| Compound | System | Theory | Remark | Site-projected s spin magnetisation (PAW sphere) [electrons] | Atomic p spin population (PAW sphere) [electrons] | d-orbital spin population in the atom's PAW sphere [electrons] |
|---|---|---|---|---|---|---|
| a-InGaZnO4 | Zn atom (neighbours O at 1.90, 1.94, 2.10 and 2.17 Å; nearest metal Zn at 2.65 Å; 2.21 Å from the defect) at an O vacancy (charge +1; the missing O was bonded to 1 In, 1 Ga and 2 Zn; nearest metals Ga at 1.9 Å, Zn at 2.2 Å, Zn at 2.3 Å, In at 2.5 Å and Zn at 3.3 Å) | LAK on r2SCAN geometries | a learned potential made the glass; it may ionize in a larger cell; this form is never the stable one in HSE06 | 0.002 | 0.003 | 0.011 |